Computed values

When antiperovskite Sr3PbO (#221) is calculated with DFT (LDA), the ΔE_f is -1.80 eV per atom. When Li2KInCl6 (R-3) is calculated with MACE-MPA-0 (machine-learned potential), the ΔE_f is -1.71 eV per atom. We ran MACE-MPA-0 (machine-learned potential) on Pb4MgSe2Te3 (#160) and found that its ΔE_f is -0.56 eV per atom. We ran mBEEF on Cd2Zr3O8 (#12) and found that its ΔE_f is -2.91 eV per atom. We ran DFT-HSE06 on LaTiRh2Zn (#119) and found that its ΔE_f is -0.74 eV per atom. We ran DFT-HSE06 on Nb4SiC2Sb (P-6m2) (remark: doubtful: it includes the strain energy of another functional's geometry) and found that its ΔE_f is -0.60 eV per atom. We ran mBEEF on Pt6MgAl (#225) and found that its ΔE_f is -0.78 eV per atom. When FeGa (#191) is calculated with MACE-MPA-0 (machine-learned potential), the ΔE_f is -0.18 eV per atom. When InTiPt6 (#123) is calculated with DFT-HSE06, the ΔE_f is -0.81 eV per atom. We ran RPA@r²SCAN on TaCoIr2 (#119) and found that its ΔE_f is -0.41 eV per atom. When MgHg2O3 (#71) is calculated with WC (remark: doubtful: it relaxed to a cell whose proportions differ from the given one's by over 8%), the ΔE_f is -1.21 eV per atom. When MgCdRh2N2 (#123) is calculated with SG4, the ΔE_f is 0.10 eV per atom.